gas-phase dissociative electron attachment e⁻ + SiF(OEt) → SiF + OEt⁻
functional: B2GP-PLYP-D3(BJ)//ωB97X-D3(BJ)
remark: not checked against measurements
thermochemical onset at 0 K: 3.35 eV

gas-phase dissociative electron attachment e⁻ + ZnMe(NSi2H6) → ZnMe + NSi2H6⁻
functional: r2SCAN-D4//ωB97X-D3(BJ)
remark: not checked against measurements
thermochemical onset at 0 K: 1.02 eV

gas-phase ion-pair formation e⁻ + AlH(nBu) → Al(nBu)⁺ + H⁻ + e⁻
functional: ωB97M-V//ωB97X-D3(BJ)
remark: not checked against measurements
thermochemical onset at 0 K: 8.31 eV

gas-phase electron-impact dissociative ionization TaS + e⁻ → Ta⁺ + S + 2e⁻
functional: ωB97M-V//ωB97X-D3(BJ)
remark: not checked against measurements; a ground state's spin is unsure; an atom's spin-orbit lowering may be too small
thermochemical onset at 0 K: 12.94 eV

OH⁻ formation from Ca(OH)2 by gas-phase DEA with loss of neutral Ca(OH)
functional: PBE0-D3(BJ)//ωB97X-D3(BJ)
remark: not checked against measurements
thermochemical onset at 0 K: 2.85 eV

the gas-phase ion-pair formation e⁻ + COI2 → CI2⁺ + O⁻ + e⁻
functional: ωB97M-V//ωB97X-D3(BJ)
remark: not checked against measurements
thermochemical onset at 0 K: 14.14 eV

gas-phase dissociative ionization e⁻ + RuMeF2 → RuMeF⁺ + F + 2 e⁻
functional: PBE0-D3(BJ)//ωB97X-D3(BJ)
remark: not checked against measurements
thermochemical onset at 0 K: 13.03 eV

the gas-phase dissociative electron attachment e⁻ + Rh(NH2)3 → Rh(NH2)2⁻ + NH2
functional: B2GP-PLYP-D3(BJ)//ωB97X-D3(BJ)
remark: not checked against measurements; a ground state's spin is unsure
thermochemical onset at 0 K: 1.81 eV

gas-phase dissociative electron attachment e⁻ + MnCp(OH) → MnCp + OH⁻
functional: B2GP-PLYP-D3(BJ)//ωB97X-D3(BJ)
remark: not checked against measurements
thermochemical onset at 0 K: 2.41 eV

gas-phase dissociative ionization e⁻ + AsMe → As + CH3⁺ + 2 e⁻
functional: r2SCAN-D4//ωB97X-D3(BJ)
remark: not checked against measurements
thermochemical onset at 0 K: 12.48 eV

the gas-phase dissociative ionization e⁻ + Zn(SH) → Zn + SH⁺ + 2 e⁻
functional: ωB97M-V//ωB97X-D3(BJ)
remark: not checked against measurements
thermochemical onset at 0 K: 11.60 eV

the gas-phase dissociative ionization e⁻ + MeC≡CMe → CH3CCCH2 + H⁺ + 2 e⁻, parent molecule: 2-butyne
functional: B2GP-PLYP-D3(BJ)//ωB97X-D3(BJ)
remark: this method's mean absolute error is over its lab check's limit
thermochemical onset at 0 K: 17.36 eV

the gas-phase ion-pair formation e⁻ + PtO(OH) → Pt(OH)⁺ + O⁻ + e⁻
functional: ωB97M-V//ωB97X-D3(BJ)
remark: not checked against measurements; unsure, as CCSD(T) disagrees
thermochemical onset at 0 K: 11.71 eV

gas-phase electron–COI2 collision process yielding the CI2⁺ fragment ion, a neutral O atom and 2 free electrons
functional: ωB97M-V//ωB97X-D3(BJ)
remark: not checked against measurements
thermochemical onset at 0 K: 15.61 eV

gas-phase dissociative electron attachment e⁻ + CoCp(PH3) → Co(PH3) + Cp⁻
functional: B2GP-PLYP-D3(BJ)//ωB97X-D3(BJ)
remark: not checked against measurements; a ground state's spin is unsure
thermochemical onset at 0 K: 2.24 eV

the gas-phase dissociative electron attachment e⁻ + SnMe3 → SnMe2⁻ + CH3
functional: PBE0-D3(BJ)//ωB97X-D3(BJ)
remark: not checked against measurements
thermochemical onset at 0 K: 0.91 eV